Compound & Symmetry & Theory & Result \\
\hline
Sc5CoRh4 & P4/mmm & r²SCAN & max. atomic-sphere spin moment m$_s$ 1.25 μ_B \\
hexagonal Ir1 La3 Mg3 Pt2 & P$\bar{6}$2m & r²SCAN & EFG V$_{zz}$ (La) -3.29 ×10²¹ V/m²; η$_Q$(La) 0.40; absolute value of eQV_zz/h at the lanthanum nucleus 16.4 MHz; highest nuclear quadrupole resonance frequency of lanthanum 3.45 MHz; EFG V$_{zz}$ (Mg) 0.99 ×10²¹ V/m²; η$_Q$(Mg) 0.30 \\